{"formula": "amorphous Ta2O5 bearing 4.7 OH groups per square nanometer", "case": "Cl atom (bonded to Hf, and to Ta of the surface) of intact adsorbed HfCl4, 0.79 nm⁻² coverage", "xc": "PBEsol ΔSCF on r2SCAN+rVV10 geometries", "remark": "not checked against measurements; one small patch, and a learned potential made the glass; the surface is metastable, as it has a lower form", "Cl 2p3/2 binding energy shift relative to Cl bonded to Hf in gas-phase HfCl4 [eV]": -2.83}
{"formula": "zinc-blende ZnS", "sg": "No. 216", "case": "substitutional Ag impurity at the Zn site, total spin moment of 1 μB in the 0 charge state and 0 μB in the -1 charge state", "xc": "HSE06 hybrid DFT", "generalised configuration coordinate offset ΔQ between the 0 and -1 charge states [amu^½ Å]": 2.07, "maximum displacement of any atom between the q = 0 and q = -1 geometries [Å]": 0.09}
{"formula": "amorphous Ga2O3", "case": "Ga atom (bonded to 4 O; 3.57 Å from the defect) at interstitial H (charge -1; as a hydroxyl; nearest metals Ga at 2.4 Å, Ga at 2.5 Å, Ga at 2.7 Å, Ga at 3.3 Å and Ga at 3.3 Å)", "xc": "r2SCAN meta-GGA", "remark": "such values missed their lab check; a learned potential made the glass; metals trap two of the electrons; includes a lasting rearrangement of the glass", "C_Q(⁷¹Ga) [MHz]": -13.3, "EFG tensor asymmetry": 0.39}
{"formula": "amorphous Ga-Zn oxide (Ga:Zn = 1:1)", "case": "Ga atom (bonded to 4 O; 3.39 Å from the defect) at an O vacancy holding two H (charge +2; as one H on metal and a hydroxyl; the missing O was bonded to 2 Ga and 1 Zn; nearest metals Ga at 1.8 Å, Zn at 2.2 Å, Ga at 2.9 Å, Zn at 3.1 Å and Ga at 3.2 Å)", "xc": "HSE06 on r2SCAN geometries", "remark": "such values missed their lab check; a learned potential made the glass", "C_Q(⁷¹Ga) [MHz]": -20.0}
{"formula": "reaction Rh(MeCp)(chd)* → Rh(cyclo[CH2CHCHCHCHCH])(MeCp)* + H* on Rh(111) precovered with 1.3 (MeCp) per nm²", "case": "1.57 nm² cell, chd: 1,3-cyclohexadiene", "xc": "rev-vdW-DF2", "remark": "this method missed its lab check on clean surfaces' barriers; any barrier to entering the layer is left out", "transition-state energy relative to the gas-phase reactant [eV]": -0.36}
{"formula": "hydroxylated α-Al2O3(0001), with 15.3 bridging OH per nm²", "case": "band of the O-H stretch of OH bonded to two Al (mixed with the O-H stretch of weakly hydrogen-bonded OH bonded to two Al; one mode per cell) at the reacting site before the step O-H* + (O)2MoF4* → (O)3MoF3* + HF (earlier: MoF6 binds at O-H and loses F as HF, then the grafted group loses F as HF to another O-H), 1.4 nm² cell", "xc": "r2SCAN+rVV10", "average interatomic distance in the bonds that stretch [Å]": 0.962, "Cartesian spring constant between the bonded atoms along the internuclear axis [eV/Å²]": 49.0}
{"formula": "MgO", "sg": "Fm-3m", "case": "Sc on Mg's site next to a vacancy of Mg, charge +2, spin 3/2, about C2v symmetry, nucleus: O with 6 Mg at 2.09 to 2.13 Å, 5.12 Å from the atom with the most spin, mean of 2 alike", "xc": "HSE06 hybrid DFT", "oxygen-17 hyperfine interaction tensor eigenvalue closest to zero [MHz]": 1.10, "¹⁷O HFC principal value Aii (second largest in magnitude) [MHz]": 1.14, "largest-magnitude principal value of the ¹⁷O hyperfine tensor [MHz]": -4.34, "core-polarisation term of the isotropic ¹⁷O HFCC [MHz]": 1.48}
{"formula": "cubic Y2O3", "sg": "Ia-3", "case": "Cl on O's site, net spin 1 μB at charge 0 and 2 μB at charge -1", "xc": "r2SCAN meta-GGA", "generalised configuration coordinate offset ΔQ between the 0 and -1 charge states [amu^½ Å]": 2.77, "maximum displacement of any atom between the q = 0 and q = -1 geometries [Å]": 0.15}